Simulation summary

zinc-blende GaAs (F-43m), Au on Ga's site, charge 0, spin 1, about C3v symmetry, nucleus: Ga with 4 As at 2.45 to 2.47 Å, 3.99 Å from the atom with the most spin, mean of 6 alike by PBEsol on HSE06 geometries (remark: the ground state is unsure; sensitive to the k-mesh; the isotropic part lacks core polarization) -> ⁶⁹Ga isotropic hyperfine coupling 2.76 MHz, ⁶⁹Ga anisotropic hyperfine parameter b (A∥ = a + 2b) 2.42 MHz
wurtzite gallium(III) nitride (P6$_{3}$mc), osmium-on-gallium substitution, charge 0, spin 1/2, about Cs symmetry, nucleus: Ga with 4 N at 1.92 to 1.95 Å, 3.36 Å from the atom with the most spin, mean of 2 alike by DD-PBE0 on HSE06 geometries (remark: the isotropic part lacks core polarization) -> ⁶⁹Ga isotropic hyperfine coupling 122 MHz, ⁶⁹Ga anisotropic hyperfine parameter b (A∥ = a + 2b) 5.03 MHz
beta-gallium(III) oxide, silicon-on-gallium substitution complexed with a calcium-on-gallium substitution, charge +1, spin 1/2, on the Ga site with 4 O at a mean 1.84 Å and the Ga site with 6 O at a mean 2.00 Å, about C1 symmetry, nucleus: Ga with 4 O at 1.81 to 1.91 Å, 1.91 Å from the atom with the most spin by PBEsol on HSE06 geometries (remark: the isotropic part lacks core polarization) -> ⁶⁹Ga isotropic hyperfine coupling -57.3 MHz, ⁶⁹Ga anisotropic hyperfine parameter b (A∥ = a + 2b) 1.30 MHz
ordered Hf$_{0.5}$Zr$_{0.5}$O$_{2}$ (Pc), oxygen vacancy complexed with a gallium-on-hafnium substitution, polar orthorhombic phase, Hf and Zr in alternate (001) planes, charge -2, spin 1/2, on the O site with 2 Hf and 1 Zr at a mean 2.11 Å, about C1 symmetry, nucleus: Ga with 2 O at 1.97 to 2.04 Å, part of the defect, 3.05 Å from the atom with the most spin by DD-PBE0 on HSE06 geometries (remark: the isotropic part lacks core polarization) -> ⁶⁹Ga isotropic hyperfine coupling 653 MHz, ⁶⁹Ga anisotropic hyperfine parameter b (A∥ = a + 2b) 54.9 MHz
3C-gallium(III) phosphide, zinc-on-gallium substitution complexed with a zinc-on-gallium substitution, charge -1, spin 1/2, about C2v symmetry, nucleus: Ga with 4 P at 2.32 to 2.37 Å, 2.32 Å from the atom with the most spin, mean of 2 alike by DD-PBE0 on HSE06 geometries (remark: probably depends on the cell's size; the isotropic part lacks core polarization) -> ⁶⁹Ga isotropic hyperfine coupling -29.3 MHz, ⁶⁹Ga anisotropic hyperfine parameter b (A∥ = a + 2b) -0.75 MHz